formula, symmetry, case, method, remark, result
beta-trisilicon tetranitride, -, "substitutional P on the Si site neighboring a Si vacancy defect, charge -3, Cs symmetry, local vibrational mode: the 3rd highest of 3 found about its light atoms, mostly of atoms other than the defect's P, in a phonon gap", r²SCAN, "its lab check passed, but had no case like this; further local modes may be missing; may lie within the host's longitudinal optical band", isotopic shift in harmonic frequency on replacing ¹⁴N with ¹⁵N at a site 1.72 Å from the defect's P -12.6 1/cm
c-elemental silicon, -, "S on a lattice site neighboring F in an interstitial position, charge +1, C1 symmetry, local vibrational mode: the only one, mainly a stretch of Si-F", r²SCAN, -, isotopic shift Δν in the harmonic approximation (³⁰Si relative to ²⁸Si at a site 1.62 Å from the F of the defect) -10.0 1/cm
wurtzite gallium mononitride, P63mc, "H in an interstitial position neighboring a N interstitial, charge 0, C1 symmetry, local vibrational mode: the 3rd highest of 8, a bend or wag of H across its bond to N", r²SCAN, -, isotopic shift in harmonic frequency on replacing ¹⁴N with ¹⁵N at a site 1.02 Å from the defect's H -1.6 1/cm
molybdenite (moly disulfide), P63/mmc, "substitutional C on the S site neighboring substitutional Cl on the S site, 2H polytype, at the measured lattice, charge -1, C3v symmetry, local vibrational mode: the 2nd highest of 2", r²SCAN, -, harmonic isotope shift ν(¹³C) − ν(¹²C) for substitution of the defect C atom -21.0 1/cm
wurtzite zinc monoxide, P63mc, "substitutional S on the O site neighboring substitutional Sn on the Zn site, charge +2, C3v symmetry, local vibrational mode: the highest of 2 found about its light atoms, mainly a stretch of Sn-S, in a phonon gap", r²SCAN, "its lab check passed, but had no case like this; further local modes may be missing", harmonic isotope shift for ³²S → ³⁴S at the S atom of the defect -6.3 1/cm
monoclinic hafnium(IV) oxide, -, "N in an interstitial position neighboring N in an interstitial position, charge +2, at a 3-fold site of O, C1 symmetry, local vibrational mode: the highest of 4, shared by the defect's N and N", r²SCAN, "its lab check passed, but had no case like this", harmonic isotopic shift on replacing both ¹⁴N atoms of the defect with ¹⁵N -56.3 1/cm
zinc-blende GaAs, F-43m, "N on As's site next to a vacancy of As, charge -1, C1 symmetry, local vibrational mode: the 2nd highest of 3", r²SCAN, -, Δω_harm (¹⁴N → ¹⁵N at the defect N) -14.6 1/cm
ordered Hf0.5Zr0.5O2, Pc, "substitutional C on the O site neighboring H in an interstitial position, polar orthorhombic phase, Hf and Zr in alternate (001) planes, charge +3, at a 3-fold site of O, C1 symmetry, local vibrational mode: the 2nd highest of 5, a bend or wag of H across its bond to C", r²SCAN, the structure may be metastable in r2SCAN, H→D isotope shift of the defect's harmonic vibrational frequency -368.6 1/cm; harmonic isotopic frequency ratio ω_H/ωD (D substituted for the H atom of the defect) 1.365; harmonic isotope shift ν(¹³C) − ν(¹²C) for substitution of the defect C atom -1.1 1/cm
rutile SnO2, P42/mnm, "vacancy of Sn next to interstitial H, charge -3, C1 but nearly Cs symmetry, local vibrational mode: the 2nd highest of 3 found about its light atoms, a bend or wag of H across its bond to O", r²SCAN, further local modes may be missing, harmonic isotopic shift on replacing ¹⁶O with ¹⁸O at a site 0.98 Å from the defect's H -6.3 1/cm
InGaZnO4, P2/m, "N on O's site next to Si on Ga's site, Ga and Zn ordered in rows, charge 0, C1 symmetry, local vibrational mode: the 4th highest of 4", r²SCAN, "its lab check passed, but had no case like this", change in harmonic wavenumber when the defect's silicon-28 atom is replaced by silicon-30 -7.8 1/cm; Δω_harm (¹⁴N → ¹⁵N at the defect N) -1.1 1/cm; harmonic isotopic shift on replacing ¹⁶O with ¹⁸O at a site 1.68 Å from the defect's Si -22.3 1/cm
alpha-aluminum(III) oxide, -, "substitutional C on the Al site neighboring substitutional Ca on the Al site, charge -2, C1 symmetry, local vibrational mode: the 2nd highest of 2, mainly a stretch of O-C", r²SCAN, "its lab check passed, but had no case like this", harmonic isotope shift ν(¹³C) − ν(¹²C) for substitution of the defect C atom -21.5 1/cm; harmonic isotopic shift on replacing ¹⁶O with ¹⁸O at a site 1.39 Å from the defect's C -13.4 1/cm
monoclinic zirconium(IV) oxide, -, "substitutional C on the O site neighboring substitutional C on the O site, charge +2, at a 3-fold site of O, C1 symmetry, local vibrational mode: the only one, mainly a stretch of C-C", r²SCAN, "its lab check passed, but had no case like this; the structure may be metastable in r2SCAN", Δω_harm (¹²C→¹³C at both defect C atoms) -75.3 1/cm
zinc-blende AlAs, F-43m, "O on As's site next to Si on Al's site, charge +1, C3v symmetry, local vibrational mode: the 3rd highest of 5, in a phonon gap", r²SCAN, "its lab check passed, but had no case like this", isotopic shift in harmonic frequency when the defect's ¹⁶O is replaced by ¹⁸O -9.5 1/cm
α-quartz silicon(IV) oxide, -, "O vacancy defect neighboring H in an interstitial position, charge +1, C1 symmetry, local vibrational mode: the 2nd highest of 2 found about its light atoms, a bend or wag of H across its bond to Si, in a phonon gap", r²SCAN, "its lab check passed, but had no case like this; further local modes may be missing; may lie within the host's longitudinal optical band", isotopic shift Δν in the harmonic approximation (³⁰Si relative to ²⁸Si at a site 1.47 Å from the H of the defect) -6.1 1/cm
4H-SiC, P63mc, "As on Si's site next to C on Si's site, 4H polytype, charge +1, C1 symmetry, local vibrational mode: the 6th highest of 6 found about its light atoms, mainly a stretch of C-C, in a phonon gap", r²SCAN, "its lab check passed, but had no case like this; the defect has a further local mode, which wasn't calculated", harmonic isotope shift ν(¹³C) − ν(¹²C) for substitution of the defect C atom -4.2 1/cm; harmonic isotopic shift Δν relative to ¹²C on ¹³C labeling of a single site 1.68 Å from the C of the defect -12.2 1/cm
cubic Y2O3, Ia-3, "Al on Y's site next to Si on Y's site, charge -1, C1 symmetry, local vibrational mode: the 2nd highest of 5 found about its light atoms", r²SCAN, "its lab check passed, but had no case like this; the structure may be metastable in r2SCAN", change in harmonic wavenumber when the defect's silicon-28 atom is replaced by silicon-30 -2.4 1/cm
diamond-cubic germanium, Fd-3m, "S on a lattice site neighboring O in an interstitial position, at the measured lattice, charge 0, C1 symmetry, local vibrational mode: the 2nd highest of 4", r²SCAN, -, isotopic shift in harmonic frequency when the defect's ¹⁶O is replaced by ¹⁸O -15.5 1/cm
bixbyite diindium trioxide, -, "H in an interstitial position neighboring an O interstitial, charge -1, C3 symmetry, local vibrational mode: the 5th highest of 5, in a phonon gap", r²SCAN, "its lab check passed, but had no case like this; may lie within the host's longitudinal optical band", isotopic shift in harmonic frequency when the defect's ¹⁶O is replaced by ¹⁸O -2.0 1/cm
cubic indium monophosphide, F-43m, "H in an interstitial position, charge +1, C3v symmetry, local vibrational mode: the highest of 4 found about its light atoms, mainly a stretch of P-H", r²SCAN, further local modes may be missing, H→D isotope shift of the defect's harmonic vibrational frequency -667.3 1/cm; harmonic isotopic frequency ratio ω_H/ωD (D substituted for the H atom of the defect) 1.395
monoclinic gallium sesquioxide, -, "substitutional Hf on the Ga site neighboring H in an interstitial position, charge 0, at a 6-fold site of Ga, Cs symmetry, local vibrational mode: the 3rd highest of 3", r²SCAN, -, H→D isotope shift of the defect's harmonic vibrational frequency -304.5 1/cm; harmonic isotopic frequency ratio ω_H/ωD (D substituted for the H atom of the defect) 1.361
Si2N2O, Cmc21, "vacancy of O next to interstitial H, charge -2, C1 symmetry, local vibrational mode: the only one, mainly a stretch of Si-H", r²SCAN, -, H→D isotope shift of the defect's harmonic vibrational frequency -515.9 1/cm; harmonic isotopic frequency ratio ω_H/ωD (D substituted for the H atom of the defect) 1.395; isotopic shift Δν in the harmonic approximation (³⁰Si relative to ²⁸Si at a site 1.56 Å from the H of the defect) -1.3 1/cm
h-boron nitride, -, "substitutional C on the B site neighboring H in an interstitial position, at the measured lattice, charge 0, C3v symmetry, local vibrational mode: the only one, mainly a stretch of C-H", r²SCAN, -, H→D isotope shift of the defect's harmonic vibrational frequency -825.0 1/cm; harmonic isotopic frequency ratio ω_H/ωD (D substituted for the H atom of the defect) 1.362; harmonic isotope shift ν(¹³C) − ν(¹²C) for substitution of the defect C atom -8.6 1/cm
red copper oxide, Pn-3m, "substitutional N on the O site neighboring substitutional N on the O site, charge -1, D2d symmetry, local vibrational mode: the 3rd highest of 3, shared by the defect's N and N, 2-fold degenerate", r²SCAN, "its lab check passed, but had no case like this; a nearby empty level may soften the modes too much", harmonic isotopic shift on replacing both ¹⁴N atoms of the defect with ¹⁵N -17.1 1/cm
wurtzite beryllium monoxide, P63mc, "H in an interstitial position, charge -1, C3v symmetry, local vibrational mode: the 2nd highest of 2", r²SCAN, -, H→D isotope shift of the defect's harmonic vibrational frequency -456.3 1/cm; harmonic isotopic frequency ratio ω_H/ωD (D substituted for the H atom of the defect) 1.371